First-principles data

We ran hybrid DFT (HSE06) on Sr4BeCdP2As2 (Pm) and found that its formation enthalpy is -0.94 eV/atom.

We ran mBEEF on ZrCo2P2 (P-3m1) and found that its V/N is 13.7 Å³/atom.

When MgCu2GeSe3Te (Cm) is calculated with DFT (PBEsol) (remark: doubtful: the gap is so narrow that the bands may be crossed or inverted), the calculated energy band gap is 0.06 eV.

When TiSn (P63/mmc) (on the lattice of TiGe) is calculated with DFT (PBEsol), the lowest q = 0 optical phonon frequency ν_opt (minus sign if imaginary) is 160.3 1/cm.

When NbAl5 (R-3c) is calculated with DFT (r2SCAN), the density of states within about 0.4 eV of the Fermi energy is 0.293 states/eV per atom.

When ScZrRuCu (F-43m) is calculated with MACE-MPA-0 (machine-learned potential), the lowest q = 0 optical phonon frequency ν_opt (minus sign if imaginary) is 109.3 1/cm.

When TaCr2N (Cmmm) is calculated with DFT (PBEsol), the calculated energy band gap is 0.00 eV.

We ran WC on NiCu3 (Pmmm) and found that its density of states within about 0.2 eV of the Fermi energy is 0.527 states/eV per atom and its mean Fermi velocity ⟨vF⟩ is 4.714 10⁵ m/s.